MgCp2 adsorbed on bare NiAl(110), 1.08 intact molecules per nm² by rev-vdW-DF2 (remark: partly dissociated, with a bond stretched by over 18%) -> shortest bond from adsorbate Mg to surface Ni 2.71 Å
MgCp2 adsorbed on bare NiSi(010), in the setting Pnma, whose b is the shortest axis, 0.89 intact molecules per nm² by rev-vdW-DF2 (remark: may include a relaxation of the slab itself; partly dissociated, with a bond stretched by over 18%; the thin slab distorts; the surface is metastable, as it has a lower form; at best metastable, as a reacted form is lower in r2SCAN+rVV10) -> shortest bond from adsorbate Mg to surface Ni 2.68 Å